{"formula": "BH3 on B-precovered Mo(110) (23.2 B/nm²)", "case": "1.12 nm² cell", "xc": "rev-vdW-DF2", "net adsorbate charge (Bader partitioning of the electron density) [e]": -0.23, "work function shift upon adsorption [eV]": -0.02, "highest unscaled harmonic adsorbate frequency ω_max [cm⁻¹]": 2569}
{"formula": "Al(C2H5) on Al-terminated θ-CuAl2(001)", "xc": "rev-vdW-DF2", "net adsorbate charge (Bader partitioning of the electron density) [e]": 0.35, "adsorption-induced work function shift Δφ for a surface area of 1.46 nm² per adsorbate [eV]": 0.01, "highest unscaled harmonic adsorbate frequency ω_max [cm⁻¹]": 2983}
{"formula": "AlHCp adsorbed on Al/Ir-terminated IrAl(110)", "xc": "rev-vdW-DF2", "net adsorbate charge (Bader partitioning of the electron density) [e]": 0.30, "adsorption-induced work function shift Δφ for a surface area of 1.02 nm² per adsorbate [eV]": -0.68, "highest unscaled harmonic adsorbate frequency ω_max [cm⁻¹]": 3071}
{"formula": "MeSH adsorbed on amorphous SiO2 with 4.1 F per nm²", "case": "coverage 0.69 per nm², intact", "xc": "r2SCAN+rVV10", "remark": "one small patch, and a learned potential made the glass; the surface is metastable, as it has a lower form", "Bader net charge on the adsorbed molecule or its fragments [e]": 0.03, "vacuum level shift upon adsorption [eV]": -0.08}
{"formula": "CO adsorbed on hydroxylated hexagonal La2O3(0001), with 10.0 OH per nm²", "case": "coverage 0.83 per nm², intact", "xc": "r2SCAN+rVV10", "remark": "one of several forms of this termination; the surface is metastable, as it has a lower form", "Bader net charge on the adsorbed molecule or its fragments [e]": -0.04, "vacuum level shift upon adsorption [eV]": 0.17}
{"formula": "adsorbed CH2CHCCH2O on Ru(10-15)", "xc": "rev-vdW-DF2", "net adsorbate charge (Bader partitioning of the electron density) [e]": -0.98, "adsorption-induced work function shift Δφ for a surface area of 1.35 nm² per adsorbate [eV]": -0.32, "highest unscaled harmonic adsorbate frequency ω_max [cm⁻¹]": 2974}
{"formula": "Rh(cyclo[C(CHCH3)CHCHCHCH])(chd) adsorbed on Rh(111)", "case": "chd: 1,3-cyclohexadiene", "xc": "rev-vdW-DF2", "net adsorbate charge (Bader partitioning of the electron density) [e]": -0.16, "adsorption-induced work function shift Δφ for a surface area of 1.57 nm² per adsorbate [eV]": -1.20, "highest unscaled harmonic adsorbate frequency ω_max [cm⁻¹]": 3048}
{"formula": "SiFCH3 adsorbed on Ru/Si-terminated CsCl-type RuSi(110)", "xc": "rev-vdW-DF2", "net adsorbate charge (Bader partitioning of the electron density) [e]": 0.29, "adsorption-induced work function shift Δφ for a surface area of 0.97 nm² per adsorbate [eV]": -0.07, "highest unscaled harmonic adsorbate frequency ω_max [cm⁻¹]": 3026}
{"formula": "MoO adsorbate on the Si termination of hexagonal MoSi2(10-11)", "xc": "rev-vdW-DF2", "net adsorbate charge (Bader partitioning of the electron density) [e]": -0.86, "adsorption-induced work function shift Δφ for a surface area of 1.07 nm² per adsorbate [eV]": -0.33, "highest unscaled harmonic adsorbate frequency ω_max [cm⁻¹]": 611}
{"formula": "Ta(NH)Br adsorbed on the N-terminated (10-11) surface of ε-TaN", "xc": "rev-vdW-DF2", "net adsorbate charge (Bader partitioning of the electron density) [e]": -0.34, "adsorption-induced work function shift Δφ for a surface area of 1.12 nm² per adsorbate [eV]": 0.30, "highest unscaled harmonic adsorbate frequency ω_max [cm⁻¹]": 3332}
{"formula": "BHN(C(CH3)(NCH3))(CH3)(ad) on the iridium (111) crystal face", "xc": "rev-vdW-DF2", "remark": "some starts fell apart, so it may be short-lived", "net adsorbate charge (Bader partitioning of the electron density) [e]": -0.01, "adsorption-induced work function shift Δφ for a surface area of 1.03 nm² per adsorbate [eV]": -1.43, "highest unscaled harmonic adsorbate frequency ω_max [cm⁻¹]": 3039}
{"formula": "Ni(C2H4)Cl adsorbate on the Al/Ni-terminated NiAl(110) facet", "xc": "rev-vdW-DF2", "net adsorbate charge (Bader partitioning of the electron density) [e]": -0.91, "adsorption-induced work function shift Δφ for a surface area of 0.94 nm² per adsorbate [eV]": -0.22, "highest unscaled harmonic adsorbate frequency ω_max [cm⁻¹]": 3107}
{"formula": "atomic Cl adsorbed on fluorinated monoclinic HfO2(-111), with 18.3 F per nm²", "case": "coverage 0.76 per nm²", "xc": "r2SCAN+rVV10", "remark": "the surface is metastable, as it has a lower form; a bond of the surface opens", "Bader net charge on the adsorbed molecule or its fragments [e]": -0.02, "vacuum level shift upon adsorption [eV]": 0.01, "size of the Hirshfeld-partitioned spin moment on the adsorbed species [Bohr magnetons]": 0.83}
{"formula": "adsorbed CH2C(O)CHNC on Cu(111)", "xc": "rev-vdW-DF2", "net adsorbate charge (Bader partitioning of the electron density) [e]": -1.05, "adsorption-induced work function shift Δφ for a surface area of 0.9 nm² per adsorbate [eV]": -0.44, "highest unscaled harmonic adsorbate frequency ω_max [cm⁻¹]": 3124}
{"formula": "H2O adsorbed on amorphous Si2N2O with 1.7 NH2, 3.4 OH and 3.4 NH per nm²", "case": "coverage 0.85 per nm², intact", "xc": "r2SCAN+rVV10", "remark": "one small patch, and a learned potential made the glass; the surface is metastable, as it has a lower form", "Bader net charge on the adsorbed molecule or its fragments [e]": 0.01, "vacuum level shift upon adsorption [eV]": 0.25}
{"formula": "MoO(HCl)(NH2)Cl3 on β-Mo2N(001) with both Mo and N atoms in the terminating layer", "xc": "rev-vdW-DF2", "remark": "some starts fell apart, so it may be short-lived", "net adsorbate charge (Bader partitioning of the electron density) [e]": -1.52, "adsorption-induced work function shift Δφ for a surface area of 1.08 nm² per adsorbate [eV]": -0.30, "highest unscaled harmonic adsorbate frequency ω_max [cm⁻¹]": 3484}
{"formula": "Cl2 adsorbed on Si(100)-(2×1), with one F on each dimer atom", "case": "coverage 0.85 per nm², intact", "xc": "r2SCAN+rVV10", "remark": "at best metastable, as a reacted form is lower in r2SCAN+rVV10", "Bader net charge on the adsorbed molecule or its fragments [e]": 0.02, "vacuum level shift upon adsorption [eV]": -0.13}
{"formula": "hexafluorobutadiene adsorbed on Si0.5Ge0.5(100)-(2×1), with one H on each dimer atom", "case": "coverage 0.82 per nm², intact", "xc": "r2SCAN+rVV10", "remark": "one random arrangement of the alloy; at best metastable, as a reacted form is lower in r2SCAN+rVV10", "Bader net charge on the adsorbed molecule or its fragments [e]": -0.05, "vacuum level shift upon adsorption [eV]": -0.17}
{"formula": "CO2 adsorbed on the hydroxylated α-Al2O3 (0001) surface (15.3 bridging OH nm⁻²)", "case": "coverage 0.73 per nm², intact", "xc": "r2SCAN+rVV10", "Bader net charge on the adsorbed molecule or its fragments [e]": -0.03, "vacuum level shift upon adsorption [eV]": 0.06}
{"formula": "AlH3Cl adsorbate on the Al/Sc-terminated Al3Sc(111) facet", "xc": "rev-vdW-DF2", "remark": "some starts fell apart, so it may be short-lived", "net adsorbate charge (Bader partitioning of the electron density) [e]": -0.94, "adsorption-induced work function shift Δφ for a surface area of 1.16 nm² per adsorbate [eV]": 0.47, "highest unscaled harmonic adsorbate frequency ω_max [cm⁻¹]": 1904}
{"formula": "TiI2 adsorbate on the Si/Ti-terminated Ti5Si3(0001) facet", "xc": "rev-vdW-DF2", "remark": "some starts fell apart, so it may be short-lived", "net adsorbate charge (Bader partitioning of the electron density) [e]": 0.03, "adsorption-induced work function shift Δφ for a surface area of 1.44 nm² per adsorbate [eV]": 0.11, "highest unscaled harmonic adsorbate frequency ω_max [cm⁻¹]": 226}
{"formula": "TiBr4 on Si-terminated C54 TiSi2(111) with a preadsorbed bromine density of 8.8 × 10¹⁴ atoms/cm²", "case": "1.36 nm² cell", "xc": "rev-vdW-DF2", "remark": "the surface itself rearranges; it may split as it lands; the layer has a lower arrangement that the search missed; the search may have missed a lower arrangement of the layer; may include a further rebuilding of the surface; the layer is metastable", "net adsorbate charge (Bader partitioning of the electron density) [e]": -0.01, "work function shift upon adsorption [eV]": -0.02, "highest unscaled harmonic adsorbate frequency ω_max [cm⁻¹]": 386}
{"formula": "adsorbed CH3CH(C)OH on Co(0001)", "xc": "rev-vdW-DF2", "net adsorbate charge (Bader partitioning of the electron density) [e]": -0.46, "adsorption-induced work function shift Δφ for a surface area of 0.85 nm² per adsorbate [eV]": -0.08, "highest unscaled harmonic adsorbate frequency ω_max [cm⁻¹]": 3542}
{"formula": "SiIN(C(CH3)(NCH(CH3)2))(CH(CH3)2) adsorbed on Ni/Si-terminated NiSi(111)", "xc": "rev-vdW-DF2", "remark": "the surface itself rearranges", "net adsorbate charge (Bader partitioning of the electron density) [e]": -1.53, "adsorption-induced work function shift Δφ for a surface area of 1.54 nm² per adsorbate [eV]": -0.78, "highest unscaled harmonic adsorbate frequency ω_max [cm⁻¹]": 3089}